{"compound": "FeRhAu", "space_group": "P4/nmm", "method": "SCAN+rVV10", "magnetization M [Bohr magnetons per atom]": 1.1}
{"compound": "RbAgC₂", "space_group": "P4₂/mmc", "system": "lattice fixed to that of CsAgC₂", "method": "hybrid DFT (HSE06)", "⟨d_NN⟩ [Å]": 2.007, "average of the 8 shortest interatomic distances from the Rb site [Å]": 3.521}
{"compound": "MnPtNi2N", "space_group": "P4/mmm", "system": "spins parallel", "method": "hybrid DFT (HSE06)", "calculated E_gap [eV]": 0.0}
{"compound": "TaW2Ti4Nb2", "space_group": "C2/m", "method": "optB88-vdW", "calculated E_gap [eV]": 0.0}